{"formula": "Y6Nb3C8", "sg": "P-31m", "xc": "r²SCAN", "heat of formation [eV/atom]": -0.46}
{"formula": "Cs2Ti6O13", "sg": "C2/m", "case": "spin-unpolarized", "xc": "HSE", "heat of formation [eV/atom]": -3.02}